Computed values

When MgHg3S2Se2 (R3m) (+2% biaxial strain in the (0001) plane, other dimensions held) is calculated with DFT-r2SCAN, the energy relative to the unstrained cell is 7.838 meV/atom and the mean in-plane stress, positive in tension is 2.277 GPa.